Calculated properties

bare (100)-oriented germanium surface with asymmetric dimers in a primitive (2×2) pattern, surface Ge atom (bonded to 2 Ge, and to O of the adsorbate; 0.2 Å above the adsorbate-free surface's top heavy atom) beside reacted N2O (split into N2 (with no bond to the surface) and O (on Ge)), coverage 0.78 per nm² by HSE06 ΔSCF on r²SCAN+rVV10 geometries (remark: a 3p hole stands in for the 3d one; other products may be lower) -> EB(Ge 3d5/2) (adsorbate-free surface E_vac = 0, calibrated to one experimental line) 33.89 eV, Ge 3d5/2 binding energy shift relative to the substrate peak 0.07 eV
H:Si0.5Ge0.5(100)-(2×1) with both atoms of every dimer singly H-terminated by r²SCAN ΔSCF on r²SCAN+rVV10 geometries (remark: one random arrangement of the alloy; a 3p hole stands in for the 3d one) -> Ge 3d5/2 binding energy (interior line, about 4 Å deep, referenced to the vacuum level, calibrated to one measured line) 33.63 eV